Simulation summary

* bilayer of BiTeBr (Te-Bi-Br from the bottom) in AbC AcB stacking, stacking sequence read from the bottom up, capital letters denote anions: optB86b-vdW (remark: not checked against measurements) calculated energy gap 1.01 eV
* a-ZnSnO3, one Ne atom, at one cell's bottleneck, in a ring of 4 Sn, 1 Zn and 5 O atoms, centred 1.63 Å from the nearest atom of the undisturbed glass, closest contact Ne to O 2.20 Å: r2SCAN on r2SCAN+rVV10 geometries (remark: not checked against measurements; a learned potential made the glass; the energy may include a settling of the glass; a lower site may be missing) activation energy for diffusion, from the most stable site to the top of the easiest path through the glass 1.59 eV